Simulation summary

| crystal | case | theory | remark | change in transition-state energy from the clean surface, with both energies relative to the gas [eV] |
|---|---|---|---|---|
| HCOOH* decomposition to CHOH* and O* on the (111) face of rhodium carrying 1.9 acetylacetonate groups per square nanometer | 1.57 nm² cell, acac: acetylacetonate | r²SCAN+rVV10//rev-vdW-DF2 | the same calculation in rev-vdW-DF2 missed its lab check on clean surfaces' barriers; the barrier may be too high, as the path starts above the reactants' lowest state; the slab's lower magnetic state isn't used; the clean surface's value is doubtful; the clean surface's cell may differ in width | 0.01 |
| reaction Ir(EtCp)(chd)* → Ir(EtCp)* + chd* on Ir(111) precovered with 3.7 NH per nm² | 1.61 nm² cell, chd: 1,3-cyclohexadiene | rev-vdW-DF2 | this method missed its lab check on clean surfaces' barriers; the layer has a lower arrangement that the search missed; the search may have missed a lower arrangement of the layer; the clean surface's value is doubtful; DFT didn't follow the whole path; it binds differently on the clean surface | 1.31 |
| the reaction Ru(hfac)2(CO)2* → Ru(CF3C(O)CC(CF3)O)(hfac)(CO)2* + H* on Ru(0001) precovered with 13.2 Al per nm² | 1.59 nm² cell, hfac: hexafluoroacetylacetonate | optB88-vdW//rev-vdW-DF2 | the same calculation in rev-vdW-DF2 missed its lab check on clean surfaces' barriers; the barrier may be too high, as the path starts above the reactants' lowest state; the surface itself rearranges; the layer rearranges into a higher form than its reference, and a lower one may exist; the search may have missed a lower arrangement of the layer; the clean surface was searched harder than the layer | 0.87 |
| Mo(CO)₂* → Mo(CO)* + CO* on Mo(110) precovered with 11.6 C atoms/nm² | cell cross-section 1.12 nm^2 | optB88-vdW//rev-vdW-DF2 | the same calculation in rev-vdW-DF2 missed its lab check on clean surfaces' barriers; the layer has a lower arrangement that the search missed; the surface itself rearranges; counts from the reactant's rearranged layer; the search may have missed a lower arrangement of the layer; may include a further rebuilding of the surface; the clean surface's value is doubtful | -0.06 |
| reaction Ni(acac)2* → Ni(CH3C(O)CHC(CH2)O)(acac)* + H* on Ni/Si-terminated NiSi(111) precovered with 5.2 Cl per nm² | 1.54 nm² cell, acac: acetylacetonate | RPBE//rev-vdW-DF2 | the layer rearranges into a higher form than its reference, and a lower one may exist; the search may have missed a lower arrangement of the layer; it binds differently on the clean surface | 2.39 |